Calculated properties

Ru2NiAl3 (P4/mmm), -1.6% uniaxial strain along [001] by AM05 → average volume per atom 12.7 Å³ per atom
Ti3Cu2In3 (P-62m, No. 189), +1.6% isotropic strain within the (0001) plane by r²SCAN (remark: doubtful) → average volume per atom 17.5 Å³ per atom
SnNi5 (P-62m, No. 189) by RPA@PBEsol (remark: doubtful: it includes the strain energy of another functional's geometry) → formation energy from the elements -0.08 eV per atom
Cs5CoSeO2 (P4/mmm) by MACE-MPA-0 (machine-learned potential) → compression modulus 18 GPa
PtIn2SnO6 (R3, No. 146) by MGGAC (remark: doubtful: the average over energy may be far from the value at the Fermi level itself, and can even change the other way) → DOS within ~0.2 eV of EF 0.435 states/eV per atom
TaWMo4CuIr (Pmm2, No. 25), +1% isotropic strain within the (010) plane by r²SCAN → unit-cell edge length a 4.980 angstrom, b-axis length 4.922 angstrom, unit-cell edge length c 5.076 angstrom, calculated density 13.40 g/cm^3, average nearest-neighbor distance 2.548 angstrom, minimum distance from Cu to its nearest neighbors 2.755 angstrom
Li3Ga (Fm-3m, No. 225) by LAK (remark: doubtful: it includes the strain energy of another functional's geometry) → formation energy from the elements -0.18 eV per atom
HfZrSnTe6 (R-3, No. 148) by rev-vdW-DF2 → DOS within ~0.4 eV of EF 0.481 states/eV per atom
In5CN4 (I4/m, No. 87) by PET-OMAD-S (machine-learned potential) → compression modulus 163 GPa
BaPbGe2O6 (Fm-3m, No. 225), at the lattice parameters of SrPbGe2O6 by HSE → calculated bandgap 1.23 eV
C18H10Cl2P2 (P2_1/c, No. 14) by DD-r2SCANH → calculated bandgap 4.48 eV
Fe3Ni5 (R-3m, No. 166) by GGA-PBEsol → wavenumber of the lowest-lying optical phonon at the Brillouin zone centre (negative if imaginary) 59.89 cm-1
V3Al (P4/mmm, No. 123) by N12 → compression modulus 178 GPa
Sc2MnNi3 (Cmmm, No. 65), +1.6% [001] uniaxial strain by GGA-PBEsol → unit-cell edge length a 4.121 angstrom, b-axis length 12.56 angstrom, unit-cell edge length c 3.239 angstrom, calculated density 6.357 g/cm^3, average nearest-neighbor distance 2.563 angstrom, minimum distance from Ni to its nearest neighbors 2.527 angstrom
CsRbPdSi2 (P3m1, No. 156) by GGA-PBEsol → compression modulus 19 GPa
In2Al4PSb5 (Cm, No. 8) by PBEsol+D3 (remark: doubtful: it includes the strain energy of another functional's geometry) → formation energy from the elements -0.12 eV per atom